DFT results

gas-phase dissociation HfCl3(SMe) → HfCl3 + SMe by PBE0-D3(BJ)//ωB97X-D3(BJ) (remark: not checked against measurements) → bond dissociation energy D_0 3.82 eV
free-standing 2H-MoS₂ monolayer with an adsorbed Y atom by dielectric-dependent range-separated hybrid r2SCAN (remark: a further charge may be stable) → lowest-energy charge state for a mid-gap Fermi level 1 e, highest thermodynamically stable charge state 2 e, smallest stable q (signed) -1 e
clean Rh(111), O atom (in C2CoNO3; bonded to N) of reacted Co(CO)3(NO) (split into C2CoNO3 (on Rh) and CO (on Rh)), θ = 1.01 nm⁻² by r2SCAN+rVV10 (remark: other products may be lower) → O–N bond length 1.15 Å, height above the topmost non-hydrogen atom of the adsorbate-free surface 4.3 Å
hydroxylated α-Al₂O₃(0001) surface with 15.3 bridging OH groups per nm², C atom (in C2H6Al; bonded to 3 H and Al; C-Al 1.99 Å) of the adsorbed product of the step O-SiMe3* + Al2Me6 → O-Al2Me5* + SiMe4 (earlier: SiMe3(NMe2) binds at O-H and loses NMe2 as HNMe2), θ = 0.73 nm⁻² by HSE06 ΔSCF on r2SCAN+rVV10 geometries (remark: not checked against measurements; the product may have lower forms) → core-level C 1s binding-energy shift (relative to C bonded to 3 H and Al in gaseous Al2Me6) -1.56 eV
clean W(110), reaction [C2H3O2]* + Hf(NO3)4 → NO3* + [C2H3O2]Hf(NO3)3* at a full inhibitor layer of acetic acid (bound by AcOH → C2H3O2* + ½ H2; 7.4 per nm²), 1.48 nm² periodic slab model by rev-vdW-DF2//r2SCAN+rVV10 (remark: not checked against measurements; from a constrained structure, not a true saddle) → transition-state energy relative to the separated reactants 3.79 eV
amorphous InGaZnO4 of low density (5.53 g/cm³), In atom (neighbours O at 2.07, 2.09, 2.10, 2.14 and 2.20 Å; nearest metal In at 3.27 Å), defect-free, quenched sample 8 by HSE06 ΔSCF on r2SCAN geometries (remark: not checked against measurements; a learned potential made the glass) → In 3d core-level shift (CLS) from the mean In binding energy in the pristine film 0.00 eV
gas-phase reaction P(NiPr2)3 → P(NHiPr)(NiPr2)2 + propene by transition-state theory on r2SCAN-D4//PBE0-D3(BJ) (remark: not checked against measurements) → log10 k∞ (s⁻¹) at 200 °C -15.2, log10 k∞ (s⁻¹) at 300 °C -10.1, log10 k∞ (s⁻¹) at 400 °C -6.6
HCl on the bare TiN(100) surface, coverage 0.86 per nm², reacted: split into Cl (on Ti) and H (on Ti), 1 Cl-H bond opened by r2SCAN+rVV10 → min. d(Cl–Ti), adsorbate Cl to surface Ti 2.33 Å, min. d(H–Ti), adsorbate H to surface Ti 1.75 Å
the reaction SiH3F* → SiH3* + F* on Si-terminated Mo5Si3(110) by rev-vdW-DF2 (remark: not checked against measurements) → ΔEr (each adsorbed species calculated separately) -0.12 eV
zircon (ZrSiO₄), lanthanum at the zirconium position (La(Zr)), ground-state configuration in each charge state by DD-r2SCAN (remark: not checked against measurements) → (+1/0) thermodynamic transition level above the valence band edge 0.73 eV, ∂(ε(+1/0) − E_VBM)/∂P -6 meV/GPa, d[EC − ε(+1/0)]/dP 33 meV/GPa
near-surface diffusion of O away from the bulk in Al/Sc-terminated Al₃Sc(111), 4 O adatoms per cell (4.6 per nm²), the least tightly bound one going from its lowest-energy absorbed state 2.15–4.3 Å deep to the lowest-energy one up to 2.15 Å deep, the rest staying on the surface by BEEF-vdW + harmonic transition-state theory on rescaled rev-vdW-DF2 geometries and vibrations (remark: not checked against measurements; a lower route may have been missed) → common logarithm of the first-order rate constant (s⁻¹) at 200 °C 9.7, common logarithm of the first-order rate constant (s⁻¹) at 300 °C 10.3, common logarithm of the first-order rate constant (s⁻¹) at 400 °C 10.7
initially unpassivated aluminum (100) surface with hydrogen adsorbed to an areal density of 12.6 atoms/nm², in-plane supercell area: 1.27 nm2 by r2SCAN+rVV10 → avg. Bader partial charge prior to modification, surface Al binding 3 added H 0.00 e, mean net atomic charge (Bader) after modification, surface Al with 3 added H neighbors 1.41 e, average initial length of the Al–Al back bonds left unbroken by the modification, for surface Al atoms that bond to 3 added H 2.839 Å, ⟨d(Al–Al)⟩ of the intact back bonds after modification for surface Al bonded to 3 of the added H atoms 2.859 Å